Simulation summary

[HISS] Si on C's site near the interface of SiO2 on 4H-SiC(1-100), 2.1 Å into the 4H-SiC from interface 2, at a site bonded to 4 Si (remark: one site in one model; includes a wider rearrangement of the stack; its depth differs with its charge; the same calculation in HSE06 missed its lab check): ε(+2/0) − E_VBM, 4H-SiC = 0.97 eV